DFT results

crystal; symmetry; system; theory; result
monoclinic Li2MgTa2Nb2O8; Pm, no. 6; -; r2SCAN meta-GGA; "density 7.71 g/cm³; energy above competing phases 27 meV/atom; cohesive energy 6.41 eV/atom"
tetragonal Hf2Ni2AlAs; I-42d, no. 122; -; r2SCAN with the gap of HSE06, with independent particles; "film's extinction coefficient k at 365 nm 2.62; film's refractive index n at 365 nm 3.83"
gallium(III) phosphide (GaP); -; -; PBEsol, with the gap widened to HSE06's; "electronic permittivity with the gap widened to HSE06's 9.4; static permittivity with the gap widened to HSE06's 11.5"
orthorhombic TaNbMo2C2N2; Pmm2, no. 25; -; r2SCAN meta-GGA; volume 10.6 Å³/atom
ZrCoIn; P-62m; -; r2SCAN meta-GGA; formation energy -0.30 eV/atom
tetragonal Nb2ReO3 (1 1 1) surface; P4/mmm, no. 123; -; r2SCAN meta-GGA; work function 4.25 eV
KNbS2; P-6m2; -; G₀W₀@r2SCAN; "complexity factor of the electrons by G0W0 6.9; electron mass by G0W0, in the lightest direction 0.63 mₑ; electron mass by G0W0, in the heaviest direction 1.15 mₑ; assured complexity factor of the electrons by G0W0 6.5; assured density-of-states mass of the electrons by G0W0 2.86 mₑ"
tetragonal RuBeGe; I4mm, no. 107; temperature: 300; Boltzmann equation in PET-MAD, on a structure that the potential relaxed and DFT didn't; "share of the lattice thermal conductivity that is tunnelling between modes at 300 K by the Boltzmann equation in a learned potential 0.29 %; share of the heat-carrying phonons' scattering that is by four-phonon collisions at 300 K by the Boltzmann equation in a learned potential 8.2 %; free path beyond which half of the heat is carried at 300 K by the Boltzmann equation in a learned potential 36.2 nm; lattice thermal conductivity along a at 300 K by the Boltzmann equation in a learned potential 17.18 W/(m K); lattice thermal conductivity along b at 300 K by the Boltzmann equation in a learned potential 17.18 W/(m K); lattice thermal conductivity along c at 300 K by the Boltzmann equation in a learned potential 20.80 W/(m K)"